Calculated properties

orthorhombic Pb2Pt2Al4CaSr in Amm2 by r2SCAN+SOC -> density of states within about 0.4 eV of the Fermi level 0.332 states/eV per atom, energy of mixing from SrAl2PtPb and CaAl2PtPb in the I4mm structure 4.411 meV/atom
orthorhombic intermetallic FePb2 in Fmmm by r²SCAN (remark: doubtful: the cell isn't fully relaxed) -> density of states within about 0.4 eV of the Fermi level 0.614 states/eV per atom, largest spin moment on one atom 2.987 μB